crystal	space group	case	theory	γ_surf [J/m²]
(112̄0)-oriented BiNaSe₂ surface	R3m, No. 160	thickness t = 4.9 Å	PET-OMat-S (machine-learned potential)	0.16